DFT results

r2SCAN+rVV10 gives one NH3 molecule in a-BN (sp²) (saddle-point configuration in one cell's bottleneck window, ringed by 8 B and 8 N, centered 1.71 Å from the nearest glass atom before guest insertion, minimum H–B separation 1.95 Å) (remark: the glass is a bond-switching model; for the intact gas, which may also react with the glass; a lower path may be missing) a highest harmonic vibrational wavenumber of the guest in the rigid glass of 3600 cm⁻¹, a 2nd highest harmonic vibrational wavenumber of the guest in the rigid glass of 3570 cm⁻¹, a rigid-host harmonic frequency ω of guest mode 3 (in descending order of frequency) of 3460 cm⁻¹, a guest harm. vib. freq. (4th highest, glass fixed) of 1700 cm⁻¹, a guest harm. vib. freq. (5th highest, glass fixed) of 1660 cm⁻¹ and a guest harm. vib. freq. (6th highest, glass fixed) of 1140 cm⁻¹.